{"formula": "Pb2FeBiO6", "sg": "Fm-3m", "xc": "DFT (r2SCAN)", "remark": "doubtful", "largest local magnetic moment (spin contribution) [μB]": 4.034}
{"formula": "Pb2Si3O8", "sg": "C2/m", "xc": "DFT (r2SCAN)", "remark": "doubtful: it relaxed to a cell whose proportions differ from the given one's by over 8%", "heat of formation [eV atom⁻¹]": -2.40}
{"formula": "Na6CrFeSi2C2O14", "sg": "Pm", "case": "+1.5% [010]/[100] shear strain", "xc": "MN12-SX", "remark": "not the ground state", "net magnetization [μ_B/atom]": 0.31}
{"formula": "LiTaRhTl", "sg": "F-43m", "xc": "sX-LDA", "electron effective mass [m₀]": 1.83}
{"formula": "Li2YScS4", "sg": "P2/m", "xc": "DFT (PBEsol)", "lowest ω_opt(Γ) (< 0 if imaginary) [cm⁻¹]": 97.91}
{"formula": "In3Al5P6As2", "sg": "R3m", "xc": "DFT (r2SCAN)", "harmonic average of the effective mass of holes over crystal directions [m₀]": 0.317}
{"formula": "MnCu5Al", "sg": "P4/mmm", "case": "on the lattice of MnAu5Al", "xc": "PBEsol+DMFT", "maximum long-time d-shell magnetic moment in the paramagnetic phase [μB]": 3.811, "max. instantaneous d moment [μB]": 3.889}
{"formula": "TaFe3", "sg": "Fm-3m", "xc": "DFT (r2SCAN)", "V/N [Å3/atom]": 12.9}
{"formula": "KLuO2", "sg": "P63/mmc", "case": "at 20 gigapascals", "xc": "hybrid DFT (HSE06)", "theoretical band gap [eV]": 5.63}
{"formula": "ordered Ge0.5Si3.5C", "sg": "Imm2", "xc": "PET-OMat-S (machine-learned potential)", "B0 [GPa]": 108}
{"formula": "Y3Si5N9O", "sg": "Pbcm", "xc": "SevenNet-0 (machine-learned potential)", "heat of formation [eV atom⁻¹]": -1.59}
{"formula": "NaPuCO5", "sg": "P63/mmc", "case": "+1.2% biaxial strain in the (11-20) plane", "xc": "DFT (PBEsol)", "largest local magnetic moment (spin contribution) [μB]": 2.362, "strain energy [meV atom⁻¹]": 0.928, "direction-averaged in-plane stress σip (positive for tension) [GPa]": 0.970}